Simulation summary

Q: What does r²SCAN-L give for LiNaRb2Te2 [P-4m2, #115]?
A: The heat of formation is -1.18 eV atom⁻¹.

Task: estimate the DFT-r2SCAN result for Al4Pt5Hf [P4/mmm, #123].
Answer: heat of formation -1.02 eV atom⁻¹

Task: estimate the MACE-MPA-0+D3(BJ) (machine-learned potential) result for ordered VI1.25Br0.75 [Cm, #8] (remark: not the ground state).
Answer: heat of formation -0.83 eV atom⁻¹

Q: What does r²SCAN+D3(BJ) give for CuAg7S4 [Cm]?
A: The heat of formation is -0.09 eV atom⁻¹.

Q: What does DFT-r2SCAN give for Ga2W [Cmcm, #63]?
A: The heat of formation is 0.05 eV atom⁻¹.

Task: estimate the DFT-r2SCAN result for ScAu2Ga [Fm-3m].
Answer: heat of formation -0.64 eV atom⁻¹

Task: estimate the DFT-PBEsol result for Zn4CdSe4Te [Imm2, #44].
Answer: heat of formation -0.58 eV atom⁻¹

Q: What does DFT-r2SCAN give for Na2RbP [R-3m, #166]?
A: The heat of formation is -0.38 eV atom⁻¹.

Task: estimate the vdW-DF3-opt2 result for ZrCu2P2 [P-3m1, #164] (remark: doubtful: it includes the strain energy of another functional's geometry).
Answer: heat of formation -0.69 eV atom⁻¹

Q: What does MACE-MPA-0 (machine-learned potential) give for AlTiIrTa [F-43m, #216] (remark: not the ground state)?
A: The heat of formation is -0.48 eV atom⁻¹.

Task: estimate the DFT-HSE06 result for HgCd5S4Te2 [P3m1, #156].
Answer: heat of formation -0.56 eV atom⁻¹

Task: estimate the WC result for GaNbSc2C [P4/mmm, #123].
Answer: heat of formation -0.57 eV atom⁻¹